Simulation summary

Q: What does r2SCAN+rVV10 give for a tetragonal PbTiO3(001) film (space group P4mm) between two short-circuited SrO-terminated SrIrO3(001) electrodes (17 cation planes thick, ending in TiO2, cubic perovskite SrIrO3 strained to fit the film, abrupt single-domain model, at the interface that the polarization points away from) (remark: not checked against measurements)?
A: The interfacial Ti–Sr contact density (Ti in the film, Sr in the electrode) is 26.6 per nm², the shortest Ti(film)–Sr(electrode) distance is 3.36 angstrom, the average length of interfacial contacts between Ti atoms of the film and Sr atoms of the electrode is 3.36 angstrom, the interfacial Pb–Sr contact density (Pb in the film, Sr in the electrode) is 6.6 per nm², the shortest Pb(film)–Sr(electrode) distance is 4.01 angstrom and the average length of interfacial contacts between Pb atoms of the film and Sr atoms of the electrode is 4.01 angstrom.

Q: What does r2SCAN+rVV10 give for a tetragonal PbTiO3(001) film (space group P4mm) between two short-circuited SrO-terminated SrNbO3(001) electrodes (17 cation planes thick, ending in TiO2, cubic perovskite SrNbO3 strained to fit the film, abrupt single-domain model, at the interface that the polarization points away from) (remark: not checked against measurements)?
A: The interfacial Ti–Sr contact density (Ti in the film, Sr in the electrode) is 26.6 per nm², the shortest Ti(film)–Sr(electrode) distance is 3.36 angstrom and the average length of interfacial contacts between Ti atoms of the film and Sr atoms of the electrode is 3.36 angstrom.

Task: estimate the r2SCAN+rVV10 result for a tetragonal PbTiO3(001) film (space group P4mm) between two short-circuited SrO-terminated SrRuO3(001) electrodes (17 cation planes thick, ending in TiO2, cubic perovskite SrRuO3 strained to fit the film, abrupt single-domain model, with Sn in place of all the outermost cations at its top interface, polarized toward the top interface, at the interface that the polarization points away from) (remark: not checked against measurements).
Answer: interfacial Ti–Sr contact density (Ti in the film, Sr in the electrode) 26.6 per nm², shortest Ti(film)–Sr(electrode) distance 3.35 angstrom, average length of interfacial contacts between Ti atoms of the film and Sr atoms of the electrode 3.35 angstrom, interfacial Pb–Sr contact density (Pb in the film, Sr in the electrode) 6.6 per nm², shortest Pb(film)–Sr(electrode) distance 3.96 angstrom and average length of interfacial contacts between Pb atoms of the film and Sr atoms of the electrode 3.96 angstrom